Computed values

* non-polar orthorhombic (Pbcn) Hf0.5Zr0.5O2 with Sc on 6.25% of the cation sites, compensating vacancies on 1.56% of the O sites and uncompensated vacancies on 1.56% of the O sites, cell and ions relaxed to zero stress, single Hf15Zr15Sc2O62 SQS cell: r²SCAN+rVV10 (remark: not checked against measurements; a structure wasn't relaxed in its final electronic state; an electronic state is unsure) shortest edge of the pseudocubic cell 4.980 Å, middle edge of the pseudocubic cell 5.190 Å, longest edge of the pseudocubic cell 5.634 Å
* tetragonal (P42/nmc) ZrO2 with Y on 6.25% of the cation sites and compensating vacancies on 1.56% of the O sites, clamped to the polar phase's (001) plane at -1% biaxial strain, in its own lowest orientation, one quasi-random Zr30Y2O63 cell: GGA-PBEsol (remark: not checked against measurements) shortest edge of the pseudocubic cell 5.015 Å, middle edge of the pseudocubic cell 5.101 Å, longest edge of the pseudocubic cell 5.213 Å
* cerium-doped Hf0.5Zr0.5O2, monoclinic P21/c polymorph, 6.25% cation-site doping, on a (001) polar-phase template at +1% epitaxial strain, in its own energetically favored orientation, one Hf15Zr15Ce2O64 quasirandom configuration: r²SCAN+rVV10 (remark: not checked against measurements) shortest edge of the pseudocubic cell 5.117 Å, middle edge of the pseudocubic cell 5.242 Å, longest edge of the pseudocubic cell 5.323 Å
* oxygen-deficient ZrO2 in the antipolar Pbca phase, with 6.25% of oxygen sites empty and no charge compensation, no external stress, supercell composition Zr32O60: LDA (remark: not checked against measurements) shortest edge of the pseudocubic cell 4.980 Å, middle edge of the pseudocubic cell 4.990 Å, longest edge of the pseudocubic cell 5.214 Å
* antipolar orthorhombic (Pbca) Hf0.5Zr0.5O2 with Mg on 3.12% of the cation sites and compensating vacancies on 1.56% of the O sites, clamped to the polar phase's (111) plane at -2% biaxial strain, in its own lowest orientation, one quasi-random Zr16Hf15MgO63 cell: LDA (remark: not checked against measurements) shortest edge of the pseudocubic cell 4.942 Å, middle edge of the pseudocubic cell 4.995 Å, longest edge of the pseudocubic cell 5.151 Å
* aluminum and cerium co-doped monoclinic HfO2 (P21/c) on 12.5% and 6.25% of cation sites respectively, with 3.12% of O sites vacant for charge compensation, cell and ions relaxed to zero stress, single Hf26Al4Ce2O62 SQS cell: r²SCAN+rVV10 (remark: not checked against measurements) shortest edge of the pseudocubic cell 5.083 Å, middle edge of the pseudocubic cell 5.125 Å, longest edge of the pseudocubic cell 5.279 Å
* t-phase (P42/nmc) Hf0.5Zr0.5O2 with Y and Sc dopants on 6.25% and 6.25% of the cation sites and compensating vacancies on 3.12% of the O sublattice, cell and ions relaxed to zero stress, single Hf14Zr14Y2Sc2O62 SQS cell: r²SCAN+rVV10 (remark: not checked against measurements) shortest edge of the pseudocubic cell 5.085 Å, middle edge of the pseudocubic cell 5.086 Å, longest edge of the pseudocubic cell 5.144 Å
* polar orthorhombic (Pca21) Hf0.5Zr0.5O2 with Y on 6.25% of the cation sites and compensating vacancies on 1.56% of the O sites, clamped to the polar phase's (111) plane at -1% biaxial strain, in its own lowest orientation, one quasi-random Hf15Zr15Y2O63 cell: r²SCAN (remark: not checked against measurements) shortest edge of the pseudocubic cell 5.062 Å, middle edge of the pseudocubic cell 5.089 Å, longest edge of the pseudocubic cell 5.249 Å
* tetragonal ZrO2:Ga,Ta (P42/nmc, 3.12% Ga and 3.12% Ta relative to all cations), cell and ions relaxed to zero stress, single Zr30GaTaO64 SQS cell: r²SCAN (remark: not checked against measurements) shortest edge of the pseudocubic cell 5.084 Å, middle edge of the pseudocubic cell 5.085 Å, longest edge of the pseudocubic cell 5.240 Å
* monoclinic (P21/c) Hf0.5Zr0.5O2 with Ba on 3.12% of the cation sites and compensating vacancies on 1.56% of the O sites, clamped to the polar phase's (001) plane at -2% biaxial strain, in its own lowest orientation, one quasi-random Zr16Hf15BaO63 cell: r²SCAN+rVV10 (remark: not checked against measurements) shortest edge of the pseudocubic cell 4.942 Å, middle edge of the pseudocubic cell 5.167 Å, longest edge of the pseudocubic cell 5.353 Å
* Ga:Hf0.5Zr0.5O2 in the antipolar Pbca phase, 6.25 cation% Ga, with compensating V_O on 1.56% of O sites, on a (111) polar-phase template at -1% epitaxial strain, in its own energetically favored orientation, one Hf15Zr15Ga2O63 quasirandom configuration: LDA (remark: not checked against measurements) shortest edge of the pseudocubic cell 4.942 Å, middle edge of the pseudocubic cell 4.998 Å, longest edge of the pseudocubic cell 5.156 Å
* tetragonal (P42/nmc) Hf0.5Zr0.5O2 with Gd on 3.12% of the cation sites and Ta on 3.12% of the cation sites, stress-free, one quasi-random Hf15Zr15GdTaO64 cell: GGA-PBEsol (remark: not checked against measurements) shortest edge of the pseudocubic cell 5.063 Å, middle edge of the pseudocubic cell 5.067 Å, longest edge of the pseudocubic cell 5.183 Å
* monoclinic (P21/c) HfO2 with La on 6.25% of the cation sites, Sc on 6.25% of the cation sites and compensating vacancies on 3.12% of the O sites, stress-free, one quasi-random Hf28La2Sc2O62 cell: r²SCAN+rVV10 (remark: not checked against measurements) shortest edge of the pseudocubic cell 5.124 Å, middle edge of the pseudocubic cell 5.198 Å, longest edge of the pseudocubic cell 5.268 Å
* titanium-doped ZrO2, monoclinic P21/c polymorph, 25% cation-site doping, cell and ions relaxed to zero stress, single Zr24Ti8O64 SQS cell: LDA (remark: not checked against measurements) shortest edge of the pseudocubic cell 5.000 Å, middle edge of the pseudocubic cell 5.102 Å, longest edge of the pseudocubic cell 5.189 Å
* nonpolar orthorhombic Pbcn polymorph of HfO2 at an Zr cation fraction of 50%, cell and ions relaxed to zero stress, single Hf16Zr16O64 SQS cell: r²SCAN+rVV10 shortest edge of the pseudocubic cell 4.951 Å, middle edge of the pseudocubic cell 5.205 Å, longest edge of the pseudocubic cell 5.695 Å
* polar orthorhombic (Pca21) Hf0.5Zr0.5O2 with La on 6.25% of the cation sites and compensating vacancies on 1.56% of the O sites, clamped to the polar phase's (111) plane at -2% biaxial strain, in its own lowest orientation, one quasi-random Hf15Zr15La2O63 cell: LDA (remark: not checked against measurements) shortest edge of the pseudocubic cell 4.990 Å, middle edge of the pseudocubic cell 5.041 Å, longest edge of the pseudocubic cell 5.176 Å
* titanium-doped Hf0.5Zr0.5O2, monoclinic P21/c polymorph, 6.25% cation-site doping, on a (111) polar-phase template at +3% epitaxial strain, in its own energetically favored orientation, one Hf15Zr15Ti2O64 quasirandom configuration: GGA-PBEsol (remark: not checked against measurements) shortest edge of the pseudocubic cell 4.950 Å, middle edge of the pseudocubic cell 5.125 Å, longest edge of the pseudocubic cell 5.318 Å
* titanium-doped HfO2, monoclinic P21/c polymorph, 6.25% cation-site doping, on a (001) polar-phase template at +2% epitaxial strain, in its own energetically favored orientation, one Hf30Ti2O64 quasirandom configuration: r²SCAN+rVV10 (remark: not checked against measurements) shortest edge of the pseudocubic cell 5.098 Å, middle edge of the pseudocubic cell 5.098 Å, longest edge of the pseudocubic cell 5.326 Å
* barium and tantalum co-doped Hf0.5Zr0.5O2, monoclinic P21/c polymorph, 6.25% and 12.5% of cation sites respectively, cell and ions relaxed to zero stress, single Hf13Zr13Ta4Ba2O64 SQS cell: r²SCAN+rVV10 (remark: not checked against measurements; the monoclinic phase is strongly distorted) shortest edge of the pseudocubic cell 5.148 Å, middle edge of the pseudocubic cell 5.195 Å, longest edge of the pseudocubic cell 5.424 Å
* P21/c monoclinic phase of ZrO2 with Nd dopants at 6.25% of cation sites and charge-neutralizing O vacancies at 1.56% of sites, cell and ions relaxed to zero stress, single Zr30Nd2O63 SQS cell: r²SCAN+rVV10 (remark: not checked against measurements) shortest edge of the pseudocubic cell 5.149 Å, middle edge of the pseudocubic cell 5.264 Å, longest edge of the pseudocubic cell 5.301 Å
* non-polar orthorhombic (Pbcn) Hf0.75Zr0.25O2 with uncompensated vacancies on 1.56% of the O sites, cell and ions relaxed to zero stress, single Hf24Zr8O63 SQS cell: GGA-PBEsol (remark: not checked against measurements) shortest edge of the pseudocubic cell 4.948 Å, middle edge of the pseudocubic cell 5.178 Å, longest edge of the pseudocubic cell 5.662 Å
* monoclinic (P21/c) HfO2 with Ge on 18.8% of the cation sites, stress-free, one quasi-random Hf26Ge6O64 cell: r²SCAN+rVV10 (remark: not checked against measurements; the monoclinic phase is strongly distorted) shortest edge of the pseudocubic cell 5.038 Å, middle edge of the pseudocubic cell 5.048 Å, longest edge of the pseudocubic cell 5.338 Å
* monoclinic ZrO2, space group P21/c, epitaxially strained to the (111) plane of the polar phase at 0% biaxial strain, in its own lowest-energy orientation: r²SCAN+rVV10 (remark: not checked against measurements; the monoclinic phase is strongly distorted) shortest edge of the pseudocubic cell 5.093 Å, middle edge of the pseudocubic cell 5.193 Å, longest edge of the pseudocubic cell 5.408 Å
* tetragonal (P42/nmc) ZrO2 with Mg on 3.12% of the cation sites and compensating vacancies on 1.56% of the O sites, clamped to the polar phase's (111) plane at -2% biaxial strain, in its own lowest orientation, one quasi-random Zr31MgO63 cell: r²SCAN+rVV10 (remark: not checked against measurements) shortest edge of the pseudocubic cell 5.067 Å, middle edge of the pseudocubic cell 5.068 Å, longest edge of the pseudocubic cell 5.190 Å
* P21/c monoclinic phase of ZrO2 with Gd dopants at 6.25% of cation sites and charge-neutralizing O vacancies at 1.56% of sites, on a (001) polar-phase template at -2% epitaxial strain, in its own energetically favored orientation, one Zr30Gd2O63 quasirandom configuration: r²SCAN+rVV10 (remark: not checked against measurements) shortest edge of the pseudocubic cell 4.986 Å, middle edge of the pseudocubic cell 5.171 Å, longest edge of the pseudocubic cell 5.413 Å
* antipolar orthorhombic (Pbca) HfO2 with Sc on 3.12% of the cation sites and F on 1.56% of the anion sites, stress-free, one quasi-random Hf31ScO63F cell: r²SCAN+rVV10 (remark: not checked against measurements) shortest edge of the pseudocubic cell 4.991 Å, middle edge of the pseudocubic cell 5.051 Å, longest edge of the pseudocubic cell 5.218 Å
* Sm:HfO2 in the antipolar Pbca phase, 18.8 cation% Sm, with compensating V_O on 4.69% of O sites, cell and ions relaxed to zero stress, single Hf26Sm6O61 SQS cell: GGA-PBEsol (remark: not checked against measurements; a more distorted form of the stress-free antipolar phase is lower) shortest edge of the pseudocubic cell 5.107 Å, middle edge of the pseudocubic cell 5.140 Å, longest edge of the pseudocubic cell 5.235 Å
* P21/c monoclinic phase of Hf0.5Zr0.5O2 with Zn dopants at 3.12% of cation sites and charge-neutralizing O vacancies at 1.56% of sites, on a (001) polar-phase template at -2% epitaxial strain, in its own energetically favored orientation, one Zr16Hf15ZnO63 quasirandom configuration: r²SCAN (remark: not checked against measurements) shortest edge of the pseudocubic cell 4.948 Å, middle edge of the pseudocubic cell 5.155 Å, longest edge of the pseudocubic cell 5.385 Å
* Co:HfO2 in the antipolar Pbca phase, 6.25 cation% Co, with compensating V_O on 3.12% of O sites, cell and ions relaxed to zero stress, single Hf30Co2O62 SQS cell: GGA-PBEsol (remark: not checked against measurements) shortest edge of the pseudocubic cell 4.980 Å, middle edge of the pseudocubic cell 5.063 Å, longest edge of the pseudocubic cell 5.206 Å
* t-Hf0.5Zr0.5O2:Sc (P42/nmc) with 12.5% Sc on the cation sublattice and 3.12% charge-compensating V_O on the O sublattice, on a (111) polar-phase template at -2% epitaxial strain, in its own energetically favored orientation, one Hf14Zr14Sc4O62 quasirandom configuration: LDA (remark: not checked against measurements) shortest edge of the pseudocubic cell 4.998 Å, middle edge of the pseudocubic cell 5.004 Å, longest edge of the pseudocubic cell 5.051 Å
* aluminum and tantalum co-doped HfO2, monoclinic P21/c polymorph, 3.12% and 3.12% of cation sites respectively, cell and ions relaxed to zero stress, single Hf30AlTaO64 SQS cell: r²SCAN+rVV10 (remark: not checked against measurements) shortest edge of the pseudocubic cell 5.078 Å, middle edge of the pseudocubic cell 5.155 Å, longest edge of the pseudocubic cell 5.264 Å
* Dy:ZrO2 in the antipolar Pbca phase, 6.25 cation% Dy, with compensating V_O on 1.56% of O sites, cell and ions relaxed to zero stress, single Zr30Dy2O63 SQS cell: LDA (remark: not checked against measurements) shortest edge of the pseudocubic cell 5.004 Å, middle edge of the pseudocubic cell 5.060 Å, longest edge of the pseudocubic cell 5.222 Å